GGA-PBEsol predicts that orthorhombic CuPtRhTi in No. 47 has a transverse acoustic velocity v_T in polycrystalline form of 2.935 km/s and an elastic-constant Debye temperature T_D of 409.1 K. GGA-PBEsol predicts that SrNbNO2 in P4mm has a transverse acoustic velocity v_T in polycrystalline form of 3.336 km/s and an elastic-constant Debye temperature T_D of 463.1 K. SevenNet-l3i5 (machine-learned potential) predicts that Yb3Ag2HgGe3 in Ima2 has a transverse acoustic velocity v_T in polycrystalline form of 1.590 km/s and an elastic-constant Debye temperature T_D of 189.1 K. GGA-PBEsol gives tetragonal Ni₂Cu₅Co in No. 139 a transverse acoustic velocity v_T in polycrystalline form of 2.690 km/s and an elastic-constant Debye temperature T_D of 405.0 K. GGA-PBEsol gives HfGa2F8 in C2/m a transverse acoustic velocity v_T in polycrystalline form of 2.056 km/s and an elastic-constant Debye temperature T_D of 282.3 K. SevenNet-0 (machine-learned potential) gives triclinic CrVB₂ in No. 2 a transverse acoustic velocity v_T in polycrystalline form of 4.123 km/s and an elastic-constant Debye temperature T_D of 669.2 K. r²SCAN predicts that orthorhombic NiScC₂ in No. 38 has a transverse acoustic velocity v_T in polycrystalline form of 4.560 km/s and an elastic-constant Debye temperature T_D of 687.5 K. GGA-PBEsol gives LuFeC2 in P4/nmm a transverse acoustic velocity v_T in polycrystalline form of 3.192 km/s and an elastic-constant Debye temperature T_D of 483.4 K. PET-OMat-S (machine-learned potential) gives RhNiSi3Ge in P2/m a transverse acoustic velocity v_T in polycrystalline form of 2.144 km/s and an elastic-constant Debye temperature T_D of 294.1 K. r²SCAN predicts that monoclinic Hg₃CdMg₂O₆ in No. 12 has a transverse acoustic velocity v_T in polycrystalline form of 1.678 km/s and an elastic-constant Debye temperature T_D of 232.8 K. r²SCAN predicts that B3NP2 in P3m1 has a transverse acoustic velocity v_T in polycrystalline form of 7.090 km/s and an elastic-constant Debye temperature T_D of 1089 K. optPBE-vdW predicts that K2LiSb in Cmcm has a transverse acoustic velocity v_T in polycrystalline form of 1.912 km/s and an elastic-constant Debye temperature T_D of 192.0 K. PET-OMat-S (machine-learned potential) gives trigonal NiV₆P in No. 147 a transverse acoustic velocity v_T in polycrystalline form of 3.825 km/s and an elastic-constant Debye temperature T_D of 545.9 K. MACE-MPA-0 (machine-learned potential) gives monoclinic Sr₂BaO₃ in No. 15 a transverse acoustic velocity v_T in polycrystalline form of 2.998 km/s and an elastic-constant Debye temperature T_D of 371.5 K. GGA-PBEsol gives orthorhombic SnGe in No. 51 a transverse acoustic velocity v_T in polycrystalline form of 2.236 km/s and an elastic-constant Debye temperature T_D of 242.5 K. HSE gives orthorhombic ScLuSi₂ in No. 38 a transverse acoustic velocity v_T in polycrystalline form of 3.545 km/s and an elastic-constant Debye temperature T_D of 436.6 K.